DFT results

When the C54 TiSi₂(001)/Ru(0001) coincidence interface with Mn at a substitutional Si site (substituting on the most compressed Si site, one solute atom per 0.79 nm², matched at 1:3 surface cells, rotated by 29.9°, Ru strained by 2% and 1.4%, with a the shortest axis and c the longest) is calculated with r2SCAN (remark: not checked against measurements; an idealized interface, with no sites tried inside the Ru), the segregation energy from a substitutional site in bulk TiSi2 (negative if bound) is -0.71 eV.

We ran r2SCAN on Mg_Ti at the (131) twin boundary in C54 TiSi₂ (substituting for Ti 2.6 Å from the boundary plane, one solute atom per 0.73 nm², with a the shortest axis and c the longest) (remark: not checked against measurements) and found that its segregation energy from a substitutional site in bulk TiSi2 (negative if bound) is -0.04 eV.